Computed values

bare W(110), (cyclopentadienyl)tris(dimethylamido)hafnium adsorbed on a full inhibitor layer of hexafluoroacetylacetone (enol) (bound by Hhfac → C5HO2F6* + ½ H2; 2.0 per nm²), 1.48 nm² cell, gas at 10 Pa by transition-state theory on r²SCAN+rVV10 (remark: not checked against measurements; with estimated vibrations) -> log10 of the equilibrium fractional coverage by the intact molecule at 250 °C, ignoring reactions -5.9
tetragonal (P42/nmc) HfO2:Mn with Mn at a cation-site fraction of 9.38% and compensating V_O at an O-site fraction of 4.69%, zero pressure, one Hf29Mn3O61 SQS by DFT (LDA) (remark: not checked against measurements; the tetragonal cell is distorted, and is tetragonal only on average) -> min(apc, bpc, cpc) 5.024 angstrom, pseudocubic lattice parameter bpc, with apc ≤ bpc ≤ cpc 5.029 angstrom, longest pseudocubic lattice parameter 5.031 angstrom
amorphous In-Ga oxide (In:Ga = 3:1), O atom (bonded to 3 In; 2.65 Å from the defect) at interstitial H (charge -1; as a hydroxyl; nearest metals In at 2.6 Å, In at 2.6 Å, In at 3.2 Å, Ga at 3.2 Å and In at 3.3 Å) by HSE06 on r²SCAN geometries (remark: such values missed their lab check; a learned potential made the glass; it may ionize in a larger cell; metals trap two of the electrons, and in HSE06 such forms are almost never as stable as charge +1) -> ¹⁷O quadrupolar coupling constant C_Q 3.18 MHz
amorphous In-Ga-Zn oxide (In:Ga:Zn = 2:1:1), O atom (neighbours Zn at 1.92 Å (which has 4 O), Zn at 2.08 Å (4 O), In at 2.14 Å (5 O), In at 2.15 Å (5 O); 3.33 Å from the defect) at an O vacancy (charge +2; the missing O was bonded to 3 In and 1 Zn; nearest metals Zn at 2.1 Å, In at 2.2 Å, In at 2.8 Å, In at 2.9 Å and Ga at 3.1 Å) by HSE06 ΔSCF on r²SCAN geometries (remark: not checked against measurements; a learned potential made the glass; includes a lasting rearrangement of the glass; without the cell's charged background, about 0.2 eV higher per unit of positive charge) -> O 1s core-level shift (CLS) from the mean O binding energy in the pristine film 0.38 eV
the gas-phase dissociative ionization e⁻ + SiHMe(OEt) → SiMe(OEt) + H⁺ + 2 e⁻ by CCSD(T)//ωB97X-D3(BJ) (remark: not checked against measurements) -> thermochemical reaction threshold ΔE(0 K) 15.84 eV
gaseous SnO(OH)2, name: dihydroxooxotin by ωB97X-D3(BJ) -> zero-point energy correction 0.800 eV, lowest harmonic vibrational wavenumber 156 cm⁻¹, highest ν_harm 3879 cm⁻¹
H-covered Si(100)-p(2×1) with all dimers doubly occupied (one H per dimer Si), Cl atom (bonded to Zr; one of 4 alike) of intact adsorbed ZrCl4, θ = 0.85 nm⁻² by r²SCAN ΔSCF on r²SCAN+rVV10 geometries (remark: its lab check passed, but had no case like this) -> Cl 2p3/2 binding energy (referenced to the vacuum level of the adsorbate-free surface, calibrated to one measured line) 204.25 eV
magnesium-doped Hf0.5Zr0.5O2 in the polar Pca2_1 phase, Mg on 3.12% of cation sites with compensating V_O on 1.56% of O sites, epitaxially strained to the (111) plane of the polar phase at +3% biaxial strain, in its own lowest-energy orientation, single Zr16Hf15MgO63 SQS by r²SCAN+rVV10 (remark: not checked against measurements) -> ΔE vs. polar Pca21 film 0.0 meV per formula unit
underdense amorphous InGaZnO4 of density 5.53 g/cm³, Zn atom (bonded to 4 O and 1 H; to 4 O without the defect; 1.71 Å from the defect) at interstitial H (charge -1; as H on metal; nearest metals Ga at 1.6 Å, Zn at 1.7 Å, Ga at 3.1 Å, Ga at 3.1 Å and Ga at 3.1 Å) by HSE06 on r²SCAN geometries (remark: such values missed their lab check; a learned potential made the glass; usually not the lowest form at this charge) -> C_Q(⁶⁷Zn) 17.8 MHz
wurtzite CoO(0001) with 5.7 bridging OH per nm² (a model of cobalt's native oxide), reaction HfCl4 → HfCl4* (between the inhibitors) at a full inhibitor layer of aniline (bound by aniline + OH* → C6H6N* + H2O; 3.6 per nm²), 1.40 nm² cell by rev-vdW-DF2//r²SCAN+rVV10 (remark: not checked against measurements; this method nearly closes the oxide's gap) -> energy of the adsorbed products relative to the separated reactants -2.02 eV
dissociative electron ionisation of an isolated CoOCl2 molecule giving neutral CoCl2, O⁺ and 2 outgoing electrons by ωB97M-V//ωB97X-D3(BJ) (remark: not checked against measurements; unsure, as CCSD(T) disagrees) -> thermochemical reaction threshold ΔE(0 K) 15.08 eV
splitting of AuCl(g) into atomic gold and atomic chlorine by r²SCAN-D4//ωB97X-D3(BJ) (remark: not checked against measurements) -> bond dissociation energy at 0 K 3.05 eV
aqueous conversion of [Mn(HO2)(H2O)5]⁺ (octahedral, sextet, ligand bound by 1 O, protonated at O) to [Mn(HO2)(H2O)4]⁺ (trigonal bipyramidal, sextet, ligand bound by 1 O, protonated at O), balanced by liquid water; ligand, in any protonation state: peroxide by PBE0-D3(BJ)/SMD//B3LYP-D4 with no outer waters (remark: not checked against measurements) -> standard Gibbs energy change at 25 °C 3.7 kJ/mol
glassy HfO2, reaction Hf-O + H2 → Hf-H + H-O of one molecule with one Hf-O bond, at one 1.91 Å bond picked for a low product, with the attacked Hf bonded to 6 O, and the leaving O to 2 Hf at an angle of 140° to the bond, before the molecule comes by r²SCAN+rVV10 (remark: a learned potential made the glass) -> Bader charge on Hf at the site of attack 2.62 e, QTAIM charge of the leaving O atom -1.21 e
gas-phase silylation reaction SiH3N(CH3)2 + SiHCl3 → CH3N(CH3)SiH2SiCl3 + H2 by PW6B95-D3(BJ)//ωB97X-D3(BJ) (remark: not checked against measurements) -> molar reaction enthalpy ΔrH at T = 298 K -1.6 kJ/mol
aqueous half-reaction [Ir(NH3)(H2O)5]⁴⁺ + e⁻ ⇌ [Ir(NH3)(H2O)5]³⁺ by PBE0-D3(BJ)/SMD//B3LYP-D4 with 12 explicit outer waters (remark: the method's mean absolute error on like measurements is 0.19 V) -> standard half-cell reduction potential versus SHE 1.66 V
gas-phase reaction TaBr4 → TaBr3 + Br by a collision-limit estimate on r²SCAN-D4//PBE0-D3(BJ) with Lindemann falloff (remark: not checked against measurements; a ground state's spin is unsure) -> log10 of the upper-bound first-order rate constant (s⁻¹) at 300 °C under 100 Pa of N2 -17.5
gas-phase silylation reaction WF6 + SiH2Cl2 → W(SiHCl2)F5 + HF by transition-state theory with Eckart tunneling on ωB97M-V//ωB97X-D3(BJ) (remark: not checked against measurements) -> log10 per-collision reaction probability (HPL, 100 °C) -34.5, log10 per-collision reaction probability (HPL, 200 °C) -28.2, log10 per-collision reaction probability (HPL, 300 °C) -24.1, log10 per-collision reaction probability (HPL, 400 °C) -21.2
Mn6/Ru(0001), without surface reaction by DFT-PBEsol (remark: the same calculation in r2SCAN+rVV10 missed its lab check; a larger cell may hold a lower, longer shape) -> energy of the heaped or upright form less the flat-lying form 1.32 eV
amorphous InGaZnO_x (In/Ga/Zn molar ratio 4/2/3), O atom (neighbours Ga at 1.80 Å (which has 4 O), Ga at 1.84 Å (3 O), In at 2.21 Å (6 O); 2.9 Å from the defect) at an O vacancy (charge +1; the missing O was bonded to 1 In, 1 Ga and 2 Zn; nearest metals Ga at 1.9 Å, Zn at 2.2 Å, Zn at 2.2 Å, In at 2.9 Å and Ga at 3.2 Å) by DFT (r2SCAN) (remark: not checked against measurements; a learned potential made the glass; this form is never the stable one in HSE06) -> isotropic ¹⁷O hyperfine constant a_iso -30.9 MHz, principal ¹⁷O hyperfine coupling constant of smallest magnitude -22.2 MHz, intermediate-magnitude principal component of the oxygen-17 hyperfine interaction -22.6 MHz, ¹⁷O hyperfine principal value (largest in magnitude) -47.8 MHz
clean (100)-oriented TiN surface, tricarbonyl(cycloheptatriene)molybdenum adsorbed on a full inhibitor layer of butanethiol (bound by BuSH → C4H9S* + ½ H2; 5.6 per nm²), less one molecule per cell,, 1.78 nm² periodic slab model by r²SCAN+rVV10 (remark: not checked against measurements; the reference layer relaxed to a lower form) -> molecular E_ads, negative for exothermic adsorption -0.58 eV
VSi2 in P6222, C on Si's site by r²SCAN + defect scattering theory (remark: not checked against measurements; only the initial slope, as a whole at.% may add far less) -> orientationally averaged specific residual resistivity (dilute limit) 15.9 μΩ cm per at.%, dρ_0,a/dc (c → 0) 20.0 μΩ cm per at.%, c-axis residual resistivity per atomic percent in the dilute limit 7.61 μΩ cm per at.%
amorphous Si3N4 film surface with NH2 and NH site densities of 4.3 and 4.3 nm⁻², respectively, reaction C5H9O2* + H2 → tBuCOOH + H* at a full inhibitor layer of pivalic acid (bound by tBuCOOH + NH2* → C5H9O2* + NH3; 3.4 per nm²), 1.16 nm² periodic slab model by r²SCAN+rVV10 (remark: one patch of a glass that a learned potential made; the slab has a lower form) -> partial charge of the reacting Si atom at the transition state from Bader analysis 3.13 e
neutral Ti atom interacting with a neutral Ba atom in vacuum, state: lowest found, energy reference: free atoms by scalar-relativistic LDA (remark: not checked against measurements) -> interaction energy at a separation of 2.2 Å -0.843 eV, interaction energy at a separation of 2.4 Å -1.532 eV, interaction energy at a separation of 2.6 Å -1.779 eV